{"compound": "Fe₄Ni₃", "space_group": "I4/mmm, #139", "method": "r2SCAN meta-GGA", "spectral width of the indefinite-permittivity range [eV]": 0.00, "⟨ε_2^inter⟩ (800–2500 nm)": 25}
{"compound": "Sc₆Pd₅Cu", "space_group": "Immm, #71", "method": "r2SCAN meta-GGA", "spectral width of the indefinite-permittivity range [eV]": 0.00, "⟨ε_2^inter⟩ (800–2500 nm)": 12}
{"compound": "Ca₂Mg₁₇", "space_group": "R-3m, #166", "method": "r2SCAN meta-GGA", "spectral width of the indefinite-permittivity range [eV]": 0.00, "⟨ε_2^inter⟩ (800–2500 nm)": 57}
{"compound": "Sr₂Pd₄CuSb₃", "space_group": "P-4m2, #115", "method": "r2SCAN meta-GGA", "spectral width of the indefinite-permittivity range [eV]": 0.00, "⟨ε_2^inter⟩ (800–2500 nm)": 22}
{"compound": "Ca₂Ag₄ZnGa₃", "space_group": "P-4m2, #115", "method": "r2SCAN meta-GGA", "spectral width of the indefinite-permittivity range [eV]": 0.00, "⟨ε_2^inter⟩ (800–2500 nm)": 31}
{"compound": "Y₃MgRhIr₂In₂", "space_group": "Amm2, #38", "method": "r2SCAN meta-GGA", "spectral width of the indefinite-permittivity range [eV]": 0.00, "⟨ε_2^inter⟩ (800–2500 nm)": 43}
{"compound": "Ti₄TaN₄", "space_group": "I4/m, #87", "method": "r2SCAN meta-GGA", "spectral width of the indefinite-permittivity range [eV]": 0.00, "⟨ε_2^inter⟩ (800–2500 nm)": 45}
{"compound": "Ni₃Sb₂Se₂", "space_group": "C2/m, #12", "method": "r2SCAN meta-GGA", "spectral width of the indefinite-permittivity range [eV]": 0.00, "⟨ε_2^inter⟩ (800–2500 nm)": 43}
{"compound": "Sr₂IrZn₆", "space_group": "P-3m1, #164", "method": "r2SCAN meta-GGA", "spectral width of the indefinite-permittivity range [eV]": 0.00, "⟨ε_2^inter⟩ (800–2500 nm)": 49}
{"compound": "La2ScAgO", "space_group": "P4/mmm", "method": "r2SCAN meta-GGA", "spectral width of the indefinite-permittivity range [eV]": 0.00, "⟨ε_2^inter⟩ (800–2500 nm)": 24}
{"compound": "MgZr₄In", "space_group": "Cmmm, #65", "method": "r2SCAN meta-GGA", "spectral width of the indefinite-permittivity range [eV]": 0.00, "⟨ε_2^inter⟩ (800–2500 nm)": 37}
{"compound": "LaPtSi", "space_group": "I4₁md, #109", "method": "r2SCAN meta-GGA", "spectral width of the indefinite-permittivity range [eV]": 0.00, "⟨ε_2^inter⟩ (800–2500 nm)": 36}
{"compound": "Ni₃Ga", "space_group": "I4/mmm, #139", "method": "r2SCAN meta-GGA", "spectral width of the indefinite-permittivity range [eV]": 0.00, "⟨ε_2^inter⟩ (800–2500 nm)": 41}
{"compound": "Zr₅Te", "space_group": "C2/m, #12", "method": "r2SCAN meta-GGA", "spectral width of the indefinite-permittivity range [eV]": 0.00, "⟨ε_2^inter⟩ (800–2500 nm)": 44}
{"compound": "Ti₂Ta₆W", "space_group": "P-3m1, #164", "method": "r2SCAN meta-GGA", "spectral width of the indefinite-permittivity range [eV]": 0.00, "⟨ε_2^inter⟩ (800–2500 nm)": 57}
{"compound": "TiRh6Ge", "space_group": "P4/mmm", "method": "r2SCAN meta-GGA", "spectral width of the indefinite-permittivity range [eV]": 0.00, "⟨ε_2^inter⟩ (800–2500 nm)": 53}
{"compound": "NbW4", "space_group": "C2/m", "method": "r2SCAN meta-GGA", "spectral width of the indefinite-permittivity range [eV]": 0.00, "⟨ε_2^inter⟩ (800–2500 nm)": 30}
{"compound": "Cr₂Ni₉Sn", "space_group": "P4/mmm, #123", "method": "r2SCAN meta-GGA", "spectral width of the indefinite-permittivity range [eV]": 0.00, "⟨ε_2^inter⟩ (800–2500 nm)": 53}
{"compound": "Sr2Pd2Ga", "space_group": "Immm", "method": "r2SCAN meta-GGA", "spectral width of the indefinite-permittivity range [eV]": 0.00, "⟨ε_2^inter⟩ (800–2500 nm)": 35}
{"compound": "YZn11Ge", "space_group": "C2/m", "method": "r2SCAN meta-GGA", "spectral width of the indefinite-permittivity range [eV]": 0.00, "⟨ε_2^inter⟩ (800–2500 nm)": 56}
{"compound": "BaCa₂MgNi", "space_group": "P4/mmm, #123", "method": "r2SCAN meta-GGA", "spectral width of the indefinite-permittivity range [eV]": 0.00, "⟨ε_2^inter⟩ (800–2500 nm)": 23}
{"compound": "CaPtCd", "space_group": "Pnma, #62", "method": "r2SCAN meta-GGA", "spectral width of the indefinite-permittivity range [eV]": 0.00, "⟨ε_2^inter⟩ (800–2500 nm)": 29}
{"compound": "CuAu₂Zn₆", "space_group": "Immm, #71", "method": "r2SCAN meta-GGA", "spectral width of the indefinite-permittivity range [eV]": 0.00, "⟨ε_2^inter⟩ (800–2500 nm)": 35}
{"compound": "Hf₂Zn₂Sn", "space_group": "Cmmm, #65", "method": "r2SCAN meta-GGA", "spectral width of the indefinite-permittivity range [eV]": 0.00, "⟨ε_2^inter⟩ (800–2500 nm)": 34}